First-principles data

RPBE predicts that the (110) surface of zinc-blende FeN in F-43m (7.4 Å film) (remark: doubtful: it includes the strain energy of another functional's geometry) has a surface energy γ of 1.23 J m-2.
PET-MAD-S 1.6 (machine-learned potential) predicts that the (11-20) surface of Pb2SeTe in R-3m (8.9 Å film) has a surface energy γ of 0.27 J m-2.
MEAM (force field) gives a fcc Ca(110) slab in Fm-3m, cubic (7.8 Å film) a surface energy γ of 0.48 J m-2.
DFT-PBE gives the (010) surface of InGa2As3 in Imm2 (18.7 Å film) a surface energy γ of 0.54 J m-2.
DFT-PBEsol gives the (100) surface of YAl2N3 in P21/m (11.1 Å film) a surface energy γ of 2.92 J m-2.
DFT-PBE predicts that an AgCuAs₂Te₂(100) slab in Pmn2₁, orthorhombic (8.7 Å film) has a surface energy γ of 0.24 J m-2.
DFT-r2SCAN predicts that a Co₂NiSi₆(11-20) slab in P-3m1, trigonal (5.6 Å film) has a surface energy γ of 1.86 J m-2.
DFT-r2SCAN gives a ThOS(100) slab in P4/nmm, tetragonal (3.9 Å film) a surface energy γ of 0.69 J m-2.
WC predicts that the (001) surface of low cristobalite (SiO₂) (7.1 Å film) (remark: doubtful: it includes the strain energy of another functional's geometry) has a surface energy γ of 1.96 J m-2. Experiment gives SiO2 (amorphous) a mean surface energy of 0.259 J/m² (296 K, surface in air, HF solution calorimetry).
PET-OMat-S (machine-learned potential) gives a monoclinic ZnWO₄(001) slab (9.9 Å film) a surface energy γ of 1.04 J m-2.
DFT-PBE predicts that the (0001) surface of W4Re in R-3m (9.1 Å film) (remark: doubtful: it includes the strain energy of another functional's geometry) has a surface energy γ of 3.55 J m-2.
revPBE+D3 predicts that an alpha-CuInSe₂(110) slab (6.1 Å film) (remark: doubtful: it includes the strain energy of another functional's geometry) has a surface energy γ of 0.65 J m-2.